First-principles data

beta-Si₃N₄ (0001) (clean surface), surface N atom (bonded to 2 Si, and to C of the adsorbate; 0.3 Å below the adsorbate-free surface's top heavy atom) beside reacted hexafluorobutadiene (split into C2F3 (on N and Si), C2F2 (on N and Si) and F (on Si)), adsorbate coverage of 0.67 per nm²; PBEsol ΔSCF on r²SCAN+rVV10 geometries (remark: its lab check passed, but had no case like this; the surface is metastable, as it has a lower form; other products may be lower); N 1s core-level binding energy (CLBE, from the surface's pre-adsorption vacuum level, aligned to one measured peak) 404.16 eV; N 1s relative binding energy (substrate line set to zero) 1.34 eV